compound	symmetry	theory	result
SrRhTeO₆	P312	r²SCAN	lowest optical phonon frequency ω_opt(Γ) 126 cm-1
MgHgZn2Se4	I-42m	r²SCAN+rVV10	lowest optical phonon frequency ω_opt(Γ) 41 cm-1; ω_max(Γ) with LO–TO splitting 329 cm-1
AsSe₂	C2	r²SCAN+D4	lowest optical phonon frequency ω_opt(Γ) 25 cm-1; ω_max(Γ) with LO–TO splitting 281 cm-1; out-of-plane static relative permittivity ε_r 6.92
orthorhombic Cs₃Sb₂Cl₉	-	r²SCAN+rVV10	lowest optical phonon frequency ω_opt(Γ) 24 cm-1; ω_max(Γ) with LO–TO splitting 305 cm-1
Sn₃O₄	P2₁/c	r²SCAN+rVV10	lowest optical phonon frequency ω_opt(Γ) 77 cm-1; ω_max(Γ) with LO–TO splitting 722 cm-1; out-of-plane static relative permittivity ε_r 10.65
pyrochlore Y₂Cr₂O₇	-	r²SCAN+U	lowest optical phonon frequency ω_opt(Γ) 30 cm-1
TiTe₇S₁₆	R3̄m	lattice dynamics at Γ (perturbation theory in HSE06+D3, with r²SCAN's k-mesh correction)	lowest optical phonon frequency ω_opt(Γ) -106 cm-1; highest zone-centre vibrational wavenumber excluding the longitudinal-optical (LO) shift 344 cm-1
inverse trirutile Cr₂WO₆	-	r²SCAN	lowest optical phonon frequency ω_opt(Γ) 93 cm-1
MnZr(BO₃)₂	R3̄	r²SCAN+U	lowest optical phonon frequency ω_opt(Γ) 163 cm-1
Rb₃As₂Cl₉	Pnma	r²SCAN+rVV10	lowest optical phonon frequency ω_opt(Γ) 25 cm-1; ω_max(Γ) with LO–TO splitting 335 cm-1
NdFeO3	Pnma	r²SCAN	lowest optical phonon frequency ω_opt(Γ) 89 cm-1
Ca₃Mo₂O₇	Cmc2₁	r²SCAN	lowest optical phonon frequency ω_opt(Γ) 94 cm-1
Ca₂Fe₇O₁₁	C2/m	r²SCAN	lowest optical phonon frequency ω_opt(Γ) 75 cm-1
sulvanite-type Cu₃VTe₄	-	r²SCAN+rVV10	lowest optical phonon frequency ω_opt(Γ) 64 cm-1; ω_max(Γ) with LO–TO splitting 295 cm-1
Ba₇Ca₂Mn₃V₂O₂₀	R3̄m	r²SCAN+U	lowest optical phonon frequency ω_opt(Γ) -23 cm-1; highest zone-centre vibrational wavenumber excluding the longitudinal-optical (LO) shift 920 cm-1
Y15PdAu16	Fm-3m	r²SCAN	lowest optical phonon frequency ω_opt(Γ) 6 cm-1; highest zone-centre vibrational wavenumber excluding the longitudinal-optical (LO) shift 183 cm-1
CdGaSbTe	Pmn2₁	lattice dynamics at Γ (perturbation theory in HSE06+D3, with r²SCAN's k-mesh correction)	lowest optical phonon frequency ω_opt(Γ) 31 cm-1; highest zone-centre vibrational wavenumber excluding the longitudinal-optical (LO) shift 237 cm-1
K₂V₃O₈ fresnoite	-	r²SCAN	lowest optical phonon frequency ω_opt(Γ) 44 cm-1
Ba2InRuO6	P-3m1	r²SCAN	lowest optical phonon frequency ω_opt(Γ) -79 cm-1; highest zone-centre vibrational wavenumber excluding the longitudinal-optical (LO) shift 796 cm-1